Within GGA-PBEsol, the band of the symmetric Ga-N stretch of N bonded to three Ga and Hf (mixed with the skeletal bend at Ga bonded to four N; 2 modes per cell) at the reacting site after the step Hf(NMe2)4 → Hf(NMe2)3* + NMe2* on bare GaN(10-10) surface (1.0 nm² cell) (remark: the product may have lower forms) is found to have an intensity-weighted harmonic frequency ΣI_iω_i/ΣI_i of 429 cm⁻¹.
The band of the symmetric N-C stretch of CH3 bonded to N (4 modes per cell) at the reacting site after the step Ti(NMe2)4 → Ti(NMe2)3* + NMe2* on Ru(0001) + 1/4 ML O (hcp hollows, 2×2) (1.0 nm² cell) was studied in rev-vdW-DF2 (remark: such values missed their lab check in r2SCAN+rVV10; the product may have lower forms), where its intensity-weighted harmonic frequency ΣI_iω_i/ΣI_i equals 940 cm⁻¹.
Sn_C–Hᵢ in cubic carbon (C) (space group Fd-3m) (charge +1, nearly C3v symmetry, local vibrational mode: the highest of 2, mainly a stretch of C-H) was studied in HSE06 at r2SCAN's lattice, where its ν_harm equals 3289 cm⁻¹.
The band of the Si-Si stretch of SiH bonded to two Cl and Si (mixed with the symmetric Si-Cl stretch of Cl bonded to Si; motion of the slab's own bonds; one mode per cell) at the reacting site after the step SiH2Cl2(g) → SiHCl2* + H* (at the two atoms of one dimer (bare Si and bare Si)) on Si₀.₂₅Ge₀.₇₅(001)-2×1 (clean) (2.5 nm² cell) was studied in r2SCAN+rVV10 (remark: the product may have lower forms), where its ν̃_harm equals 448 cm⁻¹.
Within GGA-PBEsol, the band of the Si-O stretch of OH bonded to Si (the higher in wavenumber of 2 such; one mode per cell) at the reacting site after the step O-Hf(C5H5)2Cl* + H2O → O-Hf(C5H5)2(OH)* + HCl (earlier: HfCp2Cl2 binds at O-H and loses Cl as HCl) on Q³ α-cristobalite SiO₂(101) surface (4.9 SiOH nm⁻²) (1.6 nm² cell) (remark: such values missed their lab check in r2SCAN+rVV10; another conformer than in r2SCAN+rVV10; the product may have lower forms) is found to have a ν̃_harm of 980 cm⁻¹.
S_Ge–Fᵢ in germanium (Ge) (at the measured lattice, charge +1, C3v symmetry, local vibrational mode: the only one, mainly a stretch of Ge-F) was studied in GGA-PBEsol (remark: the cell may be too small), where its harmonic frequency calculated in the 64-atom host supercell with one k-point equals 409 cm⁻¹.
C_S–N_S in molybdenite (molybdenum(IV) sulfide) (space group P6₃/mmc) (2H polytype, at the measured lattice, charge -1, C3v symmetry, local vibrational mode: the highest of 4, 2-fold degenerate) was studied in GGA-PBEsol, where its ν_harm equals 719 cm⁻¹.
Within rev-vdW-DF2, the band of the bend of CH bonded to two C and Ru (mixed with the C-C stretch of CH bonded to two C and Ru; the 4th highest in wavenumber of 6 such; 2 modes per cell) at the reacting site after the step RuCp2 → Ru(C5H5)* + C5H5* on bare Ta(110) surface (1.2 nm² cell) (remark: such values missed their lab check in r2SCAN+rVV10; the product may have lower forms) is found to have an intensity-weighted harmonic frequency ΣI_iω_i/ΣI_i of 991 cm⁻¹.
Mo_W–Hᵢ in 2H-tungsten(IV) sulfide (2H polytype, at the measured lattice, charge +1, Cs symmetry, local vibrational mode: the 2nd highest of 5) was studied in r²SCAN, where its ν_harm equals 1584 cm⁻¹ and its harmonic vibrational frequency of the deuterated defect (H → D) equals 1123 cm⁻¹.
Within rev-vdW-DF2, the band of the skeletal bend at C bonded to three C and Pt (the higher in wavenumber of 2 such; 2 modes per cell) at the reacting site after the step Pt(MeCp)Me3 → C9H15Pt* + H* (Pt(MeCp)Me3 dissociates at a C-H bond of the ring's methyl) on Ir(111) with 0.25 ML of O in fcc hollows, (2×2) (1.0 nm² cell) (remark: such values missed their lab check in r2SCAN+rVV10; the product may have lower forms) is found to have an intensity-weighted harmonic frequency ΣI_iω_i/ΣI_i of 629 cm⁻¹.
Within GGA-PBEsol, the band of the symmetric Rh-Si stretch of Si bonded to three Rh (one mode per cell) at the reacting site after the step SiH3* → SiH2* + H* (earlier: SiH4 dissociates at its bond to H) on bare Rh(111) (1.0 nm² cell) (remark: such values missed their lab check in r2SCAN+rVV10; two H had left the Si atom beforehand, which the equation doesn't show; the product may have lower forms) is found to have a ν̃_harm of 387 cm⁻¹.
Within r²SCAN, N_O–Hᵢ in rutile germanium oxide (charge 0, Cs symmetry, local vibrational mode: the highest of 3, mainly a stretch of N-H) is found to have a ν_harm of 3409 cm⁻¹, a harmonic vibrational frequency of the deuterated defect (H → D) of 2486 cm⁻¹ and a harmonic frequency ω with nitrogen-15 substituted for the defect's nitrogen-14 atom of 3402 cm⁻¹.
The band of the O-H stretch of hydrogen-bonded OH bonded to Ga and In (one mode per cell) at the reacting site before the step O-H* + O-AlMe2* → (O)2AlMe* + CH4 (earlier: AlMe3 monomer binds at O-H and loses Me as CH4) on amorphous InGaZnO₄ surface model (OH coverage = 6.9 nm⁻²) (1.2 nm² cell) was studied in GGA-PBEsol (remark: such values missed their lab check in r2SCAN+rVV10; one small patch, and a learned potential made the glass), where its ν̃_harm equals 3235 cm⁻¹.
Within PBEsol at r2SCAN's lattice, C on O's site next to Ge on Al's site in α-Al2O3 (space group R-3c) (charge +1, C1 symmetry, local vibrational mode: the only one) (remark: its lab check passed, but had no case like this; may lie within the host's longitudinal optical band) is found to have a ν_harm of 906 cm⁻¹.
The band of the C-H stretch of CH3 bonded to two Si (the highest in wavenumber of 3 such; one mode per cell) at the reacting site after the step SiMe3(NMe2) → SiMe3* + NMe2* on bare (0001)-oriented β-Si₃N₄ surface (1.5 nm² cell) was studied in rev-vdW-DF2 (remark: such values missed their lab check in r2SCAN+rVV10; the product may have lower forms), where its ν̃_harm equals 3047 cm⁻¹.
The band of the symmetric Mo-O stretch of OH bonded to three Mo (one mode per cell) at the reacting site after the step H2O → OH* + H* (H2O dissociates at a bond to H) on (2×1)-O on Mo(110), 0.5 ML, threefold hollow adsorption (1.1 nm² cell) was studied in r2SCAN+rVV10 (remark: such values missed their lab check in r2SCAN+rVV10; the product may have lower forms), where its ν̃_harm equals 497 cm⁻¹ and its harmonic wavenumber ν̃ of the deuterated analogue (D instead of H) equals 494 cm⁻¹.